First-principles data

DD-PBE0 on HSE06 geometries run on monoclinic zirconium dioxide, carbon interstitial defect, charge -1, spin 1/2, about C1 symmetry, nucleus: Zr with 7 O at 2.13 to 2.33 Å and 1 C at 2.19 Å, 2.19 Å from the atom with the most spin (remark: this charge is never the stable one; the isotropic part lacks core polarization) finished: Zr-91 spin-dipolar hyperfine constant A_dip (A∥ = A_iso + 2A_dip) = -3.43 MHz